Compound; Symmetry; Case; Functional; Remark; Result
AlNi₄Ge; Pmc2₁; neutral Al_Ge center, 24-atom host supercell; DFT-PBEsol; -; DOS near EF (about ±0.4 eV) 0.567 states/eV per atom
Mg3In; P63/mmc; Pb substituting for In, 1 in 12; DFT-r2SCAN; -; "unit cell dimension a 6.290 angstrom; lattice parameter c 5.206 angstrom; mean dopant-site bond length (CN = 12) 3.192 angstrom; relative change in mean atomic volume 0.507 %"
Zn4Ge4SiAs7; P1; middle pair; r2SCAN+D3(BJ)-ATM+SOC; doubtful: it includes the strain energy of another functional's geometry; pair interaction energy (negative = attractive) 0.038 eV
PbSr₄S₅ (100); I4/mmm; film 4.2 angstroms in thickness; DFT-r2SCAN; -; calculated Eg (direct) 2.680 eV
Sc2GaAl5N8; Cm; neutral Al vacancy (site 4 of 4), 64-atom cell; DFT-PBEsol; -; "net spin magnetic moment per cell 3 Bohr magnetons; largest atomic spin magnetic moment 0.541 Bohr magnetons"
Ag3Cu; P4/nmm; (001) surface, 15.3 Å film; EAM (force field); -; surface energy 0.9 J/m²
CuCs₅Sb₂ (112̄0); R3̄m; film 6.3 angstroms in thickness; HSE03; -; calculated band gap Eg 0.4 eV
K₂TeI₄; I4/mmm; -; DFT-PBEsol; -; conduction-band effective mass 0.42 m_0
lutetium oxybromide; -; Te_Br center in a sheet, Te doping level: 12.5%; DFT-r2SCAN; doubtful; work function 6.0 eV
CaY2Cu6; P6/mmm; neutral Cu vacancy, 27-atom cell; DFT-r2SCAN; -; DOS near EF (about ±0.4 eV) 0.562 states/eV per atom
Mo₄TaS₁₀; Cm; ultrathin sheet, layer count 1; r2SCAN+D3(BJ); -; work function 6.0 eV
BeK₂GeTe₄; I4̄; neutral V_Te center, relative to the pure elements, supercell of 32 atoms; r2SCAN+rVV10; doubtful: it includes the strain energy of another functional's geometry; energy of formation 1.3 eV